Compound & Symmetry & Theory & Formation energy per atom [eV per atom] \\
\hline
Ga3NP2 & P3m1, no. 156 & DFT (PBEsol) & -0.25 \\